Formula	Symmetry	Case	Method	Remark	Result
Ba<sub>3</sub>LaSn<sub>2</sub>O<sub>9</sub>	P-3m1	In replacing Sn, 1-in-4 replacement	r2SCAN	-	average DOS within approximately ±0.4 eV of the Fermi level 0.701 states/eV per atom
FrCuCl<sub>3</sub>	C2/c	-	AM05+U	-	highest spin magnetic moment among all atomic sites 0.561 μ_B
kesterite Cu<sub>2</sub>ZnSnSe<sub>4</sub>	-	Nb replacing Cu (site 1 of 2), 1-in-10 replacement	r²SCAN+D3(BJ)-ATM	doubtful: the moment doesn't fit the electron count, so bands are partly filled on this k-mesh	total magnetic moment per cell 0.963 μ_B; highest spin magnetic moment among all atomic sites 0.814 μ_B
CaMnFeSi2	I-4m2	(100) surface, 3.8 Å film	r2SCAN	doubtful	average DOS within approximately ±0.2 eV of the Fermi level 0.576 states/eV per atom; spin polarization around the Fermi energy -19.89 %
K3B6O10Cl	R3m	neutral B vacancy (3-fold site), 60-atom cell	r²SCAN+D4	-	total magnetic moment per cell 1 μ_B; highest spin magnetic moment among all atomic sites 0.633 μ_B
ordered In<sub>0.5</sub>Ga<sub>0.5</sub>As	Pmm2	neutral In-on-As antisite defect (next to 4 Ga), 24-atom simulation cell, with respect to the elemental phases	PET-OMat-S (machine-learned potential)	-	E<sub>f</sub> 1.92 eV
CoTeBr	C2/m	-	N12-SX	-	calculated bandgap 1.38 eV
In<sub>3</sub>Se<sub>4</sub>	R-3m	Sr replacing In (3-fold site), 1-in-12 replacement	PET-OMat-S (machine-learned potential)	doubtful: it includes the strain energy of another functional's geometry	energy of substitution -2.19 eV
ordered In<sub>0.125</sub>Ga<sub>0.25</sub>Al<sub>0.625</sub>N	Pmm2	neutral Al vacancy (site 3 of 4), 32 atoms per supercell	r2SCAN	-	calculated width of the largest electronic gap close to E<sub>F</sub> 2.720 eV; calculated E<sub>LUMO</sub> − E<sub>HOMO</sub> 0.000 eV
SrZrCu<sub>10</sub>	Pmmm	Pd replacing Cu (site 2 of 5), 1-in-20 replacement	HSE06	-	energy of substitution -1.11 eV
InAl<sub>2</sub>Ga<sub>3</sub>Se<sub>5</sub>S	Cm	-	r²SCAN+D3(BJ)	doubtful	m<sub>e</sub>* 0.40 m_0
ordered Ga<sub>0.75</sub>Al<sub>0.25</sub>P	I-42m	Se replacing P, 1-in-16 replacement	PET-MAD-S 1.6 (machine-learned potential)	-	energy of substitution -0.09 eV
Mg<sub>2</sub>CdSe<sub>3</sub>	Cc	-	HSE06	-	calculated bandgap 2.85 eV
(11-20)-oriented PtPdNi<sub>2</sub> surface	R3m	8.0 Å thick film	HSE06	-	net magnetic moment μ 0.68 Bohr magnetons per atom
(100)-oriented La<sub>2</sub>ScGe<sub>2</sub> surface	P4/mbm	14.9 Å thick film	HSE06	doubtful: it includes the strain energy of another functional's geometry	E<sub>surf</sub> 1.29 J/m^2
TiCoGe2	P4/nmm	neutral Ti vacancy, 32-atom cell, from the pure elements	r2SCAN	-	E<sub>f</sub> 2.88 eV